First-principles data

- clean (0001) facet of Ru, reaction Hf(NMe2)4 → Hf(NMe2)3* + NMe2* (Hf(NMe2)4 = tetrakis(dimethylamido)hafnium) at a full inhibitor layer of butanal (bound by butanal → C4H7O* + ½ H2; 3.8 per nm²), less one molecule per cell,, lateral cell area 1.57 nm², under 10 Pa of gas: transition-state theory on r2SCAN+rVV10 (remark: not checked against measurements; a higher saddle may lie on the way; the inhibitors move aside, over an unknown barrier; the product can fall back, so it assumes a further step that takes 1 s; with estimated vibrations) log10 of the net rate per site in s⁻¹, ignoring competing reactions (150 °C) -2.7, log10 of the net rate per site in s⁻¹, ignoring competing reactions (250 °C) -6.0, log10 of the net rate per site in s⁻¹, ignoring competing reactions (350 °C) -8.3
- (110)-oriented W with a (2×1) superstructure of O in threefold hollows (one O per two surface W atoms), reaction H2 → H* + H*, lateral cell area 1.13 nm², under 10 Pa of gas: transition-state theory on optB88-vdW//r2SCAN+rVV10 (remark: r2SCAN+rVV10 missed its lab check on barriers; assumes that the H is carried off; the saddle may be that of another motion; with estimated vibrations) log10 of the net rate per site in s⁻¹, ignoring competing reactions (150 °C) 2.6, log10 of the net rate per site in s⁻¹, ignoring competing reactions (250 °C) 2.9, log10 of the net rate per site in s⁻¹, ignoring competing reactions (350 °C) 3.0, log10 of the net rate per site in s⁻¹, ignoring competing reactions (450 °C) 3.2
- OH-terminated amorphous SiO₂ (4.1 OH nm⁻²), reaction O-[C6H15Si]* + MoCl5 → O-MoCl4* + [C6H15Si]Cl at a full inhibitor layer of (tert-butyl)(dimethylamino)dimethylsilane (bound by SiMe2(tBu)(NMe2) + H* → SiC6H15* + C2H7N; 2.1 per nm²), lateral cell area 1.45 nm², under 10 Pa of gas: transition-state theory on optB88-vdW//r2SCAN+rVV10 (remark: not checked against measurements; a higher saddle may lie on the way; one patch of a glass that a learned potential made; the slab has a lower form; with estimated vibrations) log10 of the net rate per site in s⁻¹, ignoring competing reactions (250 °C) -22.7, log10 of the net rate per site in s⁻¹, ignoring competing reactions (400 °C) -17.9, log10 of the net rate per site in s⁻¹, ignoring competing reactions (550 °C) -14.9
- bare TiN(100), reaction [C2H3O2]* + MoCl5 → Cl* + [C2H3O2]MoCl4* at a full inhibitor layer of acetic acid (bound by AcOH → C2H3O2* + ½ H2; 5.6 per nm²), 1.78 nm² cell, gas at 10 Pa: transition-state theory on optB88-vdW//r2SCAN+rVV10 (remark: not checked against measurements; each molecule is taken to wait as the bound ion; from a constrained structure, not a true saddle; its electronic state is in doubt; the adsorbed precursor is ionized, so this holds only at about one per cell; the product can fall back, so it assumes a further step that takes 1 s; with estimated vibrations) log10 of the net rate per site in s⁻¹, ignoring competing reactions (250 °C) -6.3, log10 of the net rate per site in s⁻¹, ignoring competing reactions (400 °C) -6.3, log10 of the net rate per site in s⁻¹, ignoring competing reactions (550 °C) -7.8
- OH-terminated amorphous Ta₂O₅ (4.7 OH nm⁻²), reaction Ru(EtCp)(dmpd) → Ru(EtCp)* + dmpd* (Ru(EtCp)(dmpd) = (2,4-dimethylpentadienyl)(ethylcyclopentadienyl)ruthenium), lateral cell area 1.27 nm², under 10 Pa of gas: transition-state theory on HSE06-D3(BJ)//r2SCAN+rVV10 (remark: r2SCAN+rVV10 missed its lab check on sticking probabilities; a lower path may exist; one patch of a glass that a learned potential made; the product can fall back, so it assumes a further step that takes 1 s; the slab has a lower form; with estimated vibrations) log10 of the net rate per site in s⁻¹, ignoring competing reactions (150 °C) -31.7, log10 of the net rate per site in s⁻¹, ignoring competing reactions (250 °C) -25.6, log10 of the net rate per site in s⁻¹, ignoring competing reactions (350 °C) -23.2, log10 of the net rate per site in s⁻¹, ignoring competing reactions (450 °C) -21.9
- OH-terminated amorphous Al₂O₃ (7.2 OH nm⁻²), reaction O-H* + Ta(NMe2)5 → O-Ta(NMe2)4* + HNMe2 (Ta(NMe2)5 = pentakis(dimethylamido)tantalum), lateral cell area 1.11 nm², under 10 Pa of gas: transition-state theory on optB88-vdW//r2SCAN+rVV10 (remark: r2SCAN+rVV10 missed its lab check on sticking probabilities; crowded by its periodic images; includes a rearrangement of the surface; one patch of a glass that a learned potential made; other bonds change too; the slab has a lower form) log10 of the net rate per site in s⁻¹, ignoring competing reactions (150 °C) 4.1, log10 of the net rate per site in s⁻¹, ignoring competing reactions (250 °C) 4.1, log10 of the net rate per site in s⁻¹, ignoring competing reactions (350 °C) 4.0, log10 of the net rate per site in s⁻¹, ignoring competing reactions (450 °C) 4.0
- OH-terminated amorphous TiO₂ (4.1 OH nm⁻²), reaction O-H* + HfCp(OMe)3 → O-Hf(C5H5)(OMe)2* + MeOH (HfCp(OMe)3 = (cyclopentadienyl)trimethoxohafnium), lateral cell area 1.46 nm², under 10 Pa of gas: transition-state theory on optB88-vdW//r2SCAN+rVV10 (remark: r2SCAN+rVV10 missed its lab check on sticking probabilities; one patch of a glass that a learned potential made; with estimated vibrations) log10 of the net rate per site in s⁻¹, ignoring competing reactions (150 °C) 4.1, log10 of the net rate per site in s⁻¹, ignoring competing reactions (250 °C) 4.1, log10 of the net rate per site in s⁻¹, ignoring competing reactions (350 °C) 4.1, log10 of the net rate per site in s⁻¹, ignoring competing reactions (450 °C) 4.0
- clean (0001) facet of Co, reaction [C5H7O2]* + MoO2Cl2 → Cl* + [C5H7O2]MoO2Cl* at a full inhibitor layer of acetylacetone (enol) (bound by Hacac → C5H7O2* + ½ H2; 2.7 per nm²), lateral cell area 1.47 nm², under 10 Pa of gas: transition-state theory on r2SCAN+rVV10 (remark: not checked against measurements; a structure isn't fully relaxed; from a constrained structure, not a true saddle; the adsorbed precursor is ionized, so this holds only at about one per cell; the product can fall back, so it assumes a further step that takes 1 s; with estimated vibrations) log10 of the net rate per site in s⁻¹, ignoring competing reactions (250 °C) -9.1, log10 of the net rate per site in s⁻¹, ignoring competing reactions (400 °C) -10.0, log10 of the net rate per site in s⁻¹, ignoring competing reactions (550 °C) -10.6